Computed values

Q: What does r²SCAN give for LaIrSiN in P4/nmm?
A: The reflectance (450 nm) is 35 %, the reflectance (550 nm) is 29 %, the reflectance (633 nm) is 29 % and the reflectance (650 nm) is 30 %.

Task: estimate the r²SCAN result for Ca2LaZn in I4/mmm.
Answer: reflectance (450 nm) 56 %, reflectance (550 nm) 65 %, reflectance (633 nm) 65 % and reflectance (650 nm) 65 %

Task: estimate the r²SCAN result for Ca3Ag3Zn8 in Immm.
Answer: reflectance (450 nm) 68 %, reflectance (550 nm) 75 %, reflectance (633 nm) 77 % and reflectance (650 nm) 78 %

Task: estimate the r²SCAN result for MgSiB in R3m.
Answer: reflectance (450 nm) 44 %, reflectance (550 nm) 37 %, reflectance (633 nm) 29 % and reflectance (650 nm) 29 %